Re2W2S7Se [Pm] by LAK (remark: doubtful: it includes the strain energy of another functional's geometry) => formation energy -0.6 eV per atom
OsFe5Pt2 intermetallic [Cmmm] by WC (remark: doubtful: it includes the strain energy of another functional's geometry) => formation energy 0.0 eV per atom